[DFT (r2SCAN)] orthorhombic TiAuAgCs2S4 (C222), at 1 GPa (remark: without LO-TO splitting): highest Γ-point phonon frequency = 407 cm^-1